When Ca5Au4 [P21/c, No. 14] is calculated with DFT-r2SCAN, the worst-axis ρ0λ is 30.7 ×10⁻¹⁶ Ω m². We ran DFT-r2SCAN on SrPt4ZnSb [R-3, No. 148] and found that its worst-axis ρ0λ is 51.8 ×10⁻¹⁶ Ω m². When Nb4AuGeC2 [P-6m2, No. 187] is calculated with DFT-r2SCAN, the worst-axis ρ0λ is 20.7 ×10⁻¹⁶ Ω m². When ordered PdIn0.75Al0.25 [P4/mmm, No. 123] is calculated with DFT-r2SCAN, the worst-axis ρ0λ is 12.1 ×10⁻¹⁶ Ω m². When Sc2Pd4InSn [R-3m, No. 166] is calculated with DFT-r2SCAN, the worst-axis ρ0λ is 15.3 ×10⁻¹⁶ Ω m². When Ba2Ag4Bi3Sb [P-4m2] is calculated with r²SCAN+rVV10, the worst-axis ρ0λ is 82.7 ×10⁻¹⁶ Ω m². We ran DFT-r2SCAN on ScCoSi2 [Cmcm, No. 63] and found that its worst-axis ρ0λ is 31.7 ×10⁻¹⁶ Ω m². We ran DFT-r2SCAN on Pd3Au8 [C2/m, No. 12] and found that its worst-axis ρ0λ is 14.9 ×10⁻¹⁶ Ω m². When Nb5GaP2 [I4/mcm, No. 140] is calculated with DFT-r2SCAN, the worst-axis ρ0λ is 15.8 ×10⁻¹⁶ Ω m². We ran DFT-r2SCAN on Sr2CuAu3As4 [P-4m2, No. 115] and found that its worst-axis ρ0λ is 44.3 ×10⁻¹⁶ Ω m². When ScNi2Ga3 [P6/mmm, No. 191] is calculated with DFT-r2SCAN, the worst-axis ρ0λ is 13.1 ×10⁻¹⁶ Ω m². We ran DFT-r2SCAN on LaTiIr2Ga [I-4m2] and found that its worst-axis ρ0λ is 28.4 ×10⁻¹⁶ Ω m². We ran DFT-r2SCAN on BaIrIn [C2/m, No. 12] and found that its worst-axis ρ0λ is 60.0 ×10⁻¹⁶ Ω m². We ran DFT-r2SCAN on La4Pd2In5 [P2/m, No. 10] and found that its worst-axis ρ0λ is 29.0 ×10⁻¹⁶ Ω m². When Hf2Rh4Pt2B [I4/mmm, No. 139] is calculated with DFT-r2SCAN, the worst-axis ρ0λ is 19.4 ×10⁻¹⁶ Ω m². We ran r²SCAN+rVV10 on Ti2Te3 [P21/m, No. 11] and found that its worst-axis ρ0λ is 210 ×10⁻¹⁶ Ω m² and its transport spin polarization Pt is 87 %. When ScRh3Si2 [Imma, No. 74] is calculated with DFT-r2SCAN, the worst-axis ρ0λ is 61.5 ×10⁻¹⁶ Ω m². We ran DFT-r2SCAN on Y5SiS4 [I4/m, No. 87] and found that its worst-axis ρ0λ is 18.2 ×10⁻¹⁶ Ω m². We ran DFT-r2SCAN on Nb10Si3B3 [Fmm2, No. 42] and found that its worst-axis ρ0λ is 32.1 ×10⁻¹⁶ Ω m². We ran r²SCAN+rVV10 on Sn4Bi2P [R-3m, No. 166] and found that its worst-axis ρ0λ is 29.5 ×10⁻¹⁶ Ω m². When YVGe3 [P63/mmc, No. 194] is calculated with DFT-r2SCAN, the worst-axis ρ0λ is 215 ×10⁻¹⁶ Ω m². We ran r²SCAN+rVV10 on La5In2Bi2 [Cmce, No. 64] and found that its worst-axis ρ0λ is 78.0 ×10⁻¹⁶ Ω m² and its transport spin polarization Pt is 84 %. When CaNiGa3Ge [I4mm] is calculated with DFT-r2SCAN, the worst-axis ρ0λ is 31.1 ×10⁻¹⁶ Ω m². We ran DFT-r2SCAN on Sr2PtAu3Ga4 [P-4m2, No. 115] and found that its worst-axis ρ0λ is 35.3 ×10⁻¹⁶ Ω m².